DFT results

gas-phase dissociation Cu(nacnac)(C2H4)⁺ → Cu(C2H4) + nacnac⁺ (rearranged), nacnac: N,N'-dimethyl-2,4-pentanediiminato by ωB97M-V//ωB97X-D3(BJ) (remark: not checked against measurements) => dissociation energy at 0 K 2.54 eV
VCl$_2$(NiPr$_2$) + Cl⁺ dissociation channel of isolated VCl$_3$(NiPr$_2$)⁺ by ωB97M-V//ωB97X-D3(BJ) (remark: not checked against measurements; the double hybrid and the other functionals disagree; the ion is at best metastable) => dissociation energy at 0 K 7.79 eV
gas-phase dissociation BCl2(hmds)⁻ → BCl(hmds) + Cl⁻, hmds: bis(trimethylsilyl)amido by ωB97M-V//ωB97X-D3(BJ) (remark: not checked against measurements; the ion is at best metastable; a dipole-bound anion wouldn't show in this basis) => dissociation energy at 0 K 1.41 eV
gas-phase dissociation TeCl(NEt2)⁺ → Te(NEt2)⁺ + Cl by ωB97M-V//ωB97X-D3(BJ) (remark: not checked against measurements; a ground state's spin is unsure; spin-contaminated; the ion is at best metastable) => dissociation energy at 0 K 2.40 eV
gas-phase dissociation MgPh2⁺ → MgPh + Ph⁺ by ωB97M-V//ωB97X-D3(BJ) (remark: not checked against measurements) => dissociation energy at 0 K 3.39 eV
gas-phase dissociation Nb(O)H(OiPr)2⁺ (rearranged) → Nb(O)H(OiPr)⁺ (rearranged) + OiPr by ωB97M-V//ωB97X-D3(BJ) (remark: not checked against measurements; a ground state's spin is unsure) => dissociation energy at 0 K 5.19 eV
gas-phase dissociation HfEt(NMe2)3⁺ (rearranged) → HfEt(NMe2)2 + NMe2⁺ (rearranged) by ωB97M-V//ωB97X-D3(BJ) (remark: not checked against measurements) => dissociation energy at 0 K 2.88 eV
gas-phase dissociation MgCp2(OH2)⁻ (rearranged) → MgCp(OH2)⁻ (as loosely held pieces) + Cp by ωB97M-V//ωB97X-D3(BJ) (remark: not checked against measurements; more diffuse functions might bind the anion more) => dissociation energy at 0 K 2.44 eV
gas-phase dissociation VCl3(OSiMe3)⁻ → VCl2(OSiMe3)⁻ + Cl by ωB97M-V//ωB97X-D3(BJ) (remark: not checked against measurements; far from the other functionals) => dissociation energy at 0 K 4.30 eV
the gas-phase dissociation YH(tBu)2⁺ (rearranged) → YH(tBu)⁺ + tBu by ωB97M-V//ωB97X-D3(BJ) (remark: not checked against measurements) => dissociation energy at 0 K 1.38 eV
OAc⁻ + Fe(OAc)$_2$ fragmentation channel of gas-phase Fe(OAc)$_3$⁻ by ωB97M-V//ωB97X-D3(BJ) (remark: not checked against measurements) => dissociation energy at 0 K 2.24 eV
gas-phase dissociation MgH(NEt2)⁻ → Mg(NEt2) + H⁻ by ωB97M-V//ωB97X-D3(BJ) (remark: not checked against measurements; the ion is at best metastable) => dissociation energy at 0 K 2.35 eV
gas-phase dissociation SeCl(NiPr2)⁻ (in loosely held pieces) → SeCl + NiPr2⁻ by ωB97M-V//ωB97X-D3(BJ) (remark: not checked against measurements) => dissociation energy at 0 K 3.37 eV
gas-phase dissociation BMe2(CH2Ph)⁺ → BMe(CH2Ph)⁺ (rearranged) + CH3 by ωB97M-V//ωB97X-D3(BJ) (remark: not checked against measurements) => dissociation energy at 0 K 1.81 eV
gas-phase dissociation ZrCl3(hmds)⁻ → ZrCl2(hmds) + Cl⁻, hmds: bis(trimethylsilyl)amido by ωB97M-V//ωB97X-D3(BJ) (remark: not checked against measurements) => dissociation energy at 0 K 2.75 eV
the gas-phase dissociation LaCl2(NHtBu)⁺ (rearranged) → LaCl2⁺ + NHtBu by ωB97M-V//ωB97X-D3(BJ) (remark: not checked against measurements) => dissociation energy at 0 K 2.16 eV
gas-phase dissociation CoCp(CO)(NMe3)⁺ → Co(CO)(NMe3)⁺ + Cp by ωB97M-V//ωB97X-D3(BJ) (remark: not checked against measurements; the double hybrid and the other functionals disagree) => dissociation energy at 0 K 2.78 eV
gas-phase dissociation Co(CO)2(NO)(SMe2)⁺ → Co(CO)2(SMe2)⁺ + NO by ωB97M-V//ωB97X-D3(BJ) (remark: not checked against measurements; spin-contaminated) => dissociation energy at 0 K 0.83 eV
gas-phase dissociation Sc(iPr)Cl2⁺ (rearranged) → ScCl2 + iPr⁺ by ωB97M-V//ωB97X-D3(BJ) (remark: not checked against measurements; unsure, as CCSD(T) disagrees) => dissociation energy at 0 K 1.89 eV
gas-phase dissociation SbCl2(NEtMe)⁺ → SbCl2 + NEtMe⁺ (rearranged) by ωB97M-V//ωB97X-D3(BJ) (remark: not checked against measurements; the ion is at best metastable) => dissociation energy at 0 K -0.48 eV
gas-phase dissociation Cu(NMe2)2⁺ → Cu(NMe2) + NMe2⁺ (rearranged) by ωB97M-V//ωB97X-D3(BJ) (remark: not checked against measurements; the double hybrid and the other functionals disagree; a ground state's spin is unsure; spin-contaminated) => dissociation energy at 0 K 1.81 eV
the gas-phase dissociation Nb(O)H(OiPr)2⁻ → Nb(O)H(OiPr)⁻ + OiPr by ωB97M-V//ωB97X-D3(BJ) (remark: not checked against measurements; a ground state's spin is unsure) => dissociation energy at 0 K 4.33 eV
gas-phase dissociation Hf(OMe)4(NMe3)⁺ (in loosely held pieces) → Hf(OMe)3(NMe3) + OCH3⁺ (rearranged) by ωB97M-V//ωB97X-D3(BJ) (remark: not checked against measurements) => dissociation energy at 0 K 4.61 eV
gas-phase dissociation LaCl2(OEt)⁻ → LaCl(OEt)⁻ + Cl by ωB97M-V//ωB97X-D3(BJ) (remark: not checked against measurements) => dissociation energy at 0 K 5.40 eV